CdZnS2 (space group P-4m2), neutral S interstitial, 32-atom cell
functional: DFT-r2SCAN
maximum host-atom displacement: 1.104 Å

KTi2F7 (space group Cmmm), neutral native Ti interstitial, 30-atom cell
functional: DFT-r2SCAN
remark: doubtful: the cell may not be fully relaxed
maximum host-atom displacement: 0.857 Å

In7AsSb6 (space group I-4m2), neutral Sb interstitial, 28-atom cell
functional: DFT-r2SCAN
maximum host-atom displacement: 1.837 Å

Zr3Pd4P4 (space group Immm), neutral native P interstitial, 33-atom cell
functional: DFT-r2SCAN
maximum host-atom displacement: 1.242 Å

SrPd3CuB (space group P6/mmm), neutral Pd vacancy, 36-atom cell
functional: DFT-r2SCAN
maximum host-atom displacement: 0.098 Å

Ti5Te8 (space group C2/m), neutral C interstitial, 26-atom cell
functional: DFT-r2SCAN
maximum host-atom displacement: 0.395 Å

MgBeCd2Te4 (space group Cm), neutral Te vacancy (site 1 of 4), 48-atom cell
functional: DFT-r2SCAN
maximum host-atom displacement: 1.248 Å

Ga7P3As3Sb (space group Cm), neutral As interstitial, 42-atom cell
functional: DFT-r2SCAN
maximum host-atom displacement: 1.248 Å

Nb7Ru (space group I4/mmm), neutral Nb vacancy (site 3 of 3), 32-atom cell
functional: DFT-r2SCAN
maximum host-atom displacement: 0.178 Å

La2Ag3Cu2 (space group C2/m), neutral N interstitial, 28-atom cell
functional: DFT-r2SCAN
maximum host-atom displacement: 0.149 Å

CaAu2Ge2 (space group I4/mmm), neutral H interstitial, 25-atom cell
functional: DFT-r2SCAN
maximum host-atom displacement: 0.599 Å

ordered Ba0.5Sr0.5Ga2O4 (space group Imm2), neutral Cu interstitial, 28-atom cell
functional: DFT-r2SCAN
maximum host-atom displacement: 0.737 Å

Zn6S2SeTe3 (space group Cm), neutral O interstitial, 36-atom cell
functional: DFT-r2SCAN
remark: doubtful: a label or description may not fit the structure that was computed
maximum host-atom displacement: 0.726 Å

ordered LaGa0.5Al3.5 (space group P4mm), neutral native Ga interstitial, 30-atom cell
functional: DFT-r2SCAN
maximum host-atom displacement: 0.819 Å

In2B3N5 (space group Cm), neutral N vacancy (site 5 of 5), 30-atom cell
functional: DFT-r2SCAN
maximum host-atom displacement: 0.453 Å

KTlCl2 (space group P4/mmm), neutral Cu interstitial, 32-atom cell
functional: DFT-r2SCAN
maximum host-atom displacement: 0.589 Å

SnZrGe2O7 (space group C2), neutral O vacancy (site 2 of 4), 33-atom cell
functional: DFT-HSE06
maximum host-atom displacement: 0.370 Å

LaPd8Cu4 (space group C2/m), neutral native Pd interstitial, 26-atom cell
functional: DFT-r2SCAN
maximum host-atom displacement: 2.585 Å

Pd3Sb2S2 (space group I213), neutral S vacancy, 28-atom cell
functional: DFT-r2SCAN
remark: doubtful: the cells may differ in a second way, such as a distortion that only some of them made, so their differences needn't come from the stated change
maximum host-atom displacement: 0.663 Å

La3SO3 (space group R-3), neutral Cu interstitial, 28-atom cell
functional: DFT-r2SCAN
maximum host-atom displacement: 0.062 Å

Sr5Pd2Sn (space group Fmmm), neutral Sn-on-Pd antisite, 32-atom cell
functional: DFT-r2SCAN
maximum host-atom displacement: 0.091 Å

NaBa4B3N6 (space group Im-3m), neutral native Ba interstitial, 28-atom cell
functional: DFT-r2SCAN
maximum host-atom displacement: 0.600 Å

B4 magnesium selenide, neutral native Se interstitial, 36-atom cell
functional: DFT-r2SCAN
maximum host-atom displacement: 1.276 Å

KGeVCl6 (space group P312), neutral native Cl interstitial, 27-atom cell
functional: DFT-r2SCAN
maximum host-atom displacement: 0.749 Å